DFT results

Q: What does DFT-PBEsol give for N at the C position (site 1 of 4) in ordered Ge₀.₂₅Si₀.₇₅C in P3m1 (on 1 of 16 sublattice sites)?
A: The substitution energy is -0.08 eV.